Simulation summary

w-BN (space group P63mc), +1.12% shear strain between [1-100] and [11-20]; non-SCC DFTB (tight binding); E_strained − E_unstrained: 0.772 meV/atom; shear stress component: 3.469 GPa